Computed values

Calculations on a single Pt adatom on Rh(111) with both in-plane lattice constants reduced by 3% with DFT-PBEsol (remark: the same calculation in r2SCAN+rVV10 missed its lab check on metal adatoms) yield an atomic adsorption energy with respect to the isolated atom (negative means binding) of -5.158 eV. Calculations on vanadium incorporated on the Si sublattice in tantalum disilicide (space group P6_222, hexagonal) with PBEsol on r²SCAN geometries (remark: not checked against measurements) yield a solution energy of V relative to bulk V and bulk Si of 1.55 eV.